Np₂Se₅ [P4₂/nmc], (001)-oriented surface, 5.2-Å-thick slab; r2SCAN meta-GGA (remark: doubtful: the k-mesh, or the interpolation on it, may be too coarse); magnetization M 1.05 μB/atom
ZrTiAg, (100)-oriented film, thickness ~9 Å, Hg replacing the outermost Ag atoms; DFT-LDA; magnetization M 0.08 μB/atom
PdFeOTe [P4/nmm], (101)-oriented surface, 10.5-Å-thick slab; BEEF-vdW (remark: doubtful: the cells may differ in a second way, such as a distortion that only some of them made, so their differences needn't come from the stated change); magnetization M 0.82 μB/atom
MoNi₈ [I4/mmm], (100)-oriented surface, 3.7-Å-thick slab; HSE06 hybrid DFT; magnetization M 0.69 μB/atom